r2SCAN+rVV10 run on C7NH3Se (P1, triclinic) (remark: doubtful: it includes the strain energy of another functional's geometry) finished: E_form = 0.1 eV atom⁻¹
SevenNet-0 (machine-learned potential) run on LuS2 (P21/c, monoclinic) finished: E_form = -1.6 eV atom⁻¹
PBEsol run on Mn2Hf3S8 (C2/m, monoclinic) finished: E_form = -1.2 eV atom⁻¹
vdW-DF3-opt2 run on CaMgLa4Zn6 (I4/mmm, tetragonal) finished: E_form = -0.3 eV atom⁻¹
BEEF-vdW run on Co3Ni3Cu4 (P3m1, trigonal) (remark: doubtful: it includes the strain energy of another functional's geometry) finished: E_form = 0.0 eV atom⁻¹
PET-OMat-S+D3(BJ) (machine-learned potential) run on Ti3Fe5RuSiGe2 (Cm) finished: E_form = -0.7 eV atom⁻¹
vdW-DF2 run on TaMo2Se6 (Cm, monoclinic) (remark: doubtful: it includes the strain energy of another functional's geometry) finished: E_form = -0.5 eV atom⁻¹
PET-MAD-S 1.6 (machine-learned potential) run on TiRh2Al (I4/mmm, tetragonal) finished: E_form = -1.1 eV atom⁻¹
PBEsol run on Mo2Co3Si4 (Imm2, orthorhombic) finished: E_form = -0.4 eV atom⁻¹
PET-MAD-S 1.6 (machine-learned potential) run on TaNb2Al (P4/mmm) finished: E_form = -0.2 eV atom⁻¹
optB86b-vdW run on Sc2ZrAl6 (P6/mmm) (remark: doubtful: it includes the strain energy of another functional's geometry) finished: E_form = -0.5 eV atom⁻¹
SevenNet-0 (machine-learned potential) run on BaAu2GaGe (I-4m2, tetragonal) finished: E_form = -0.6 eV atom⁻¹
HSE06 run on Nb8SnAu3C4 (Imm2, orthorhombic) finished: E_form = -0.6 eV atom⁻¹
r2SCAN+SOC run on Pt2ZnGe2 (P-3m1, trigonal) finished: E_form = -0.3 eV atom⁻¹
PET-OMat-S (machine-learned potential) run on Nb6WIr (Amm2, orthorhombic) finished: E_form = -0.2 eV atom⁻¹
HSE06 run on Cd4HgSe2Te3 (R3m, rhombohedral) finished: E_form = -0.6 eV atom⁻¹
PET-OMat-S (machine-learned potential) run on MgMnBi2S4Br2 (C2/m, monoclinic) (remark: not the ground state) finished: E_form = -0.8 eV atom⁻¹
WC run on KTlCu2Cl4 (I222, orthorhombic) (remark: doubtful: it includes the strain energy of another functional's geometry) finished: E_form = -1.0 eV atom⁻¹
r2SCAN-L run on PdPt2F9 (P321, trigonal) (remark: doubtful: it includes the strain energy of another functional's geometry) finished: E_form = -1.3 eV atom⁻¹
BEEF-vdW run on Ti4C3Bi (P63/mmc, hexagonal) (remark: doubtful: it includes the strain energy of another functional's geometry) finished: E_form = -0.7 eV atom⁻¹
PBEsol run on BeCd4S5 (I-4, tetragonal) finished: E_form = -0.7 eV atom⁻¹
r2SCAN+rVV10 run on Ba2PbCaSe3S (P1, triclinic) (remark: doubtful: it includes the strain energy of another functional's geometry) finished: E_form = -1.9 eV atom⁻¹
LDA run on Ba2Sr2Se3Te (I4/mmm) (remark: doubtful: it includes the strain energy of another functional's geometry) finished: E_form = -1.9 eV atom⁻¹
PBEsol run on Pb2HfZr5O14 (Pm) finished: E_form = -3.1 eV atom⁻¹
MACE-MPA-0 (machine-learned potential) run on V4Mo5 (C2/m, monoclinic) finished: E_form = -0.1 eV atom⁻¹
r2SCAN run on Rb2WBr6 (Fm-3m, cubic) finished: E_form = -1.3 eV atom⁻¹ [experiment: formation enthalpy = -1106 kJ/mol (single crystal, 298 K)]
r2SCAN+D3(BJ)-ATM run on CsZnInP2 (C2/m, monoclinic) finished: E_form = -0.5 eV atom⁻¹
rVV10 run on CdSbI (P21/m, monoclinic) finished: E_form = -0.4 eV atom⁻¹
AM05 run on LaGaO3 (Imma, orthorhombic) (remark: doubtful: it includes the strain energy of another functional's geometry) finished: E_form = -2.7 eV atom⁻¹
LDA run on AgCu7 (P4/mmm, tetragonal) (remark: doubtful: it includes the strain energy of another functional's geometry) finished: E_form = 0.1 eV atom⁻¹
PET-OMAD-S (machine-learned potential) run on LuLi4Ag (P6/mmm, hexagonal) finished: E_form = 0.0 eV atom⁻¹
LDA run on Zn2Se3O (Pn-3m) finished: E_form = 0.1 eV atom⁻¹